Compound  Case  Functional  Remark  Result
slab model of the orthorhombic Pca21 HfO₂ (001) surface (free-standing, 3 cation layers)  polar axis along c, 1×2 supercell, 1 O²⁻ transferred from the negative to the positive surface per 52 Å²  HSE06 on r2SCAN+rVV10 geometries  not checked against measurements; it may have no barrier to the lower form; only metastable; the k-mesh can miss a band edge  ionisation energy (polarization's positive face) 8.76 eV; ionisation energy (polarization's negative face) 7.92 eV; electron affinity (polarization's positive face) 4.02 eV; electron affinity (polarization's negative face) 3.17 eV; computed band gap (counting any surface states) 4.74 eV
freestanding ZrO₂ membrane with (011) faces and 6 cation layers, derived from the monoclinic P21/c polymorph  before adsorption  one-shot HSE06 on r2SCAN+rVV10 orbitals and geometries  this method missed its lab check; the k-mesh can miss a band edge  ionisation energy (from the bulk band edge, mean of both faces) 7.00 eV
isolated slab with 5 metal-atom layers built from bulk non-polar Pbcn Hf₀.₅Zr₀.₅O₂ in the (011) orientation  indices defined for lattice constants 4.9, 5.7, 5.2 Å, hafnium and zirconium occupying alternate planes, nothing adsorbed  HSE06 on r2SCAN+rVV10 geometries  this method missed its lab check; it may have no barrier to the lower form; only metastable; the k-mesh can miss a band edge  ionisation energy (from the bulk band edge, face with the higher vacuum level) 7.66 eV; ionisation energy (from the bulk band edge, face with the lower vacuum level) 7.37 eV
freestanding Hf₀.₅Zr₀.₅O₂ membrane with (1̄11) faces and 6 cation layers, derived from the monoclinic P21/c polymorph  Hf and Zr in alternate planes, bare, doped with 1 Ti for Hf per 44 Å² cell, dopants in the middle layers  one-shot HSE06 on r2SCAN+rVV10 orbitals and geometries  not checked against measurements; the k-mesh can miss a band edge  ionisation energy (face with the higher vacuum level) 7.63 eV; ionisation energy (face with the lower vacuum level) 7.54 eV; electron affinity (face with the higher vacuum level) 2.85 eV; electron affinity (face with the lower vacuum level) 2.76 eV; computed band gap (counting any surface states) 4.78 eV
free-standing (110)-oriented anatase TiO₂ film (I41/amd, 8 cation layers thick)  before adsorption  HSE06 on r2SCAN+rVV10 geometries  not checked against measurements; the k-mesh can miss a band edge  ionisation energy (mean of both faces) 8.02 eV; electron affinity (mean of both faces) 3.93 eV; computed band gap (counting any surface states) 4.09 eV
a free-standing (001) film of 16 cation layers cut from rutile (P42/mnm) SnO2  bare  one-shot HSE06 on r2SCAN+rVV10 orbitals and geometries  not checked against measurements; the k-mesh can miss a band edge  ionisation energy (mean of both faces) 7.50 eV